| formula | symmetry | functional | logarithmic derivative of the magnetic moment with respect to volume | modulus of hydrostatic compression [GPa] |
|---|---|---|---|---|
| Mg3NiPt12 | P4/mmm | r2SCAN | 2.09 | 215 |
| HfCo<sub>4</sub>Ga | No. 216 | r2SCAN | 3.17 | 127 |